Computed values

Within DFT-r2SCAN, the (100) surface of tetragonal Fe2B [I4/mcm] (ending in half a plane of B over Fe) is found to have an average surface stress (fxx + fyy)/2 (positive in tension) of 1.6 N/m.
Within DFT-r2SCAN, the (11-2) surface of Co2Pt [C2/m] (ending in Co2Pt over Co2Pt) is found to have an average surface stress (fxx + fyy)/2 (positive in tension) of 2.6 N/m.
Within DFT-r2SCAN, the (110) facet of cubic LaAg2In [#225] (outermost layer LaAg2In, subsurface LaAg2In) is found to have an average surface stress (fxx + fyy)/2 (positive in tension) of 1.5 N/m.
The (11-2) surface of La6SiSe2S3 [C2/m] (ending in La6SiSe2S3 over La6SiSe2S3) was studied in r2SCAN+rVV10, where its average surface stress (fxx + fyy)/2 (positive in tension) equals 1.0 N/m.
Within r2SCAN+rVV10, the (001) facet of tetragonal Ba2Ca2Bi2O [#139] (outermost layer Ba, subsurface Bi) is found to have an average surface stress (fxx + fyy)/2 (positive in tension) of 0.4 N/m.
The (101) facet of orthorhombic NbFeAs [#62] (outermost layer NbAs, subsurface Nb) was studied in DFT-r2SCAN, where its average surface stress (fxx + fyy)/2 (positive in tension) equals 1.2 N/m.
Within DFT-r2SCAN, the (111) facet of L12 Cu3Au (outermost layer Cu3Au, subsurface Cu3Au) is found to have an average surface stress (fxx + fyy)/2 (positive in tension) of 2.1 N/m.
The (100) facet of orthorhombic trimanganese silicide [#59] (outermost layer Mn3Si, subsurface Mn3Si) was studied in DFT-r2SCAN, where its average surface stress (fxx + fyy)/2 (positive in tension) equals 0.4 N/m.
Within DFT-r2SCAN, the (0001) facet of NiAs-type platinum monobismuthide (outermost layer half a layer of Bi, subsurface Pt) is found to have an average surface stress (fxx + fyy)/2 (positive in tension) of 1.9 N/m.
The (10-11) facet of rhombohedral YMg2Ni9 [#166] (outermost layer half a layer of Y, subsurface Ni) was studied in DFT-r2SCAN, where its average surface stress (fxx + fyy)/2 (positive in tension) equals 1.5 N/m.
Within DFT-r2SCAN, the (0001) facet of hexagonal chromium disilicide (outermost layer CrSi2, subsurface CrSi2) is found to have an average surface stress (fxx + fyy)/2 (positive in tension) of 2.5 N/m.
The (001) facet of orthorhombic Y3Pd [#62] (outermost layer Pd, subsurface Y) was studied in DFT-r2SCAN, where its average surface stress (fxx + fyy)/2 (positive in tension) equals -0.1 N/m.
The (001) facet of tetragonal Ag2BeSnTe4 [#121] (outermost layer half a layer of Ag, subsurface 2 Te) was studied in r2SCAN+rVV10, where its average surface stress (fxx + fyy)/2 (positive in tension) equals -0.2 N/m.
The (11-20) facet of rhombohedral SrCuF6 [#166] (outermost layer 2 F, subsurface SrCuF2) was studied in DFT-r2SCAN (remark: The work function lies outside the usual range, so it may be wrong), where its average surface stress (fxx + fyy)/2 (positive in tension) equals 0.6 N/m.
The (010) facet of α-dibismuth trimolybdenum dodecaoxide (outermost layer O, subsurface 5 O) was studied in DFT-r2SCAN, where its average surface stress (fxx + fyy)/2 (positive in tension) equals 0.3 N/m.
The (111) facet of γ′-tetrairon nitride [#221] (outermost layer half a layer of N, subsurface 4 Fe) was studied in DFT-r2SCAN, where its average surface stress (fxx + fyy)/2 (positive in tension) equals 1.5 N/m.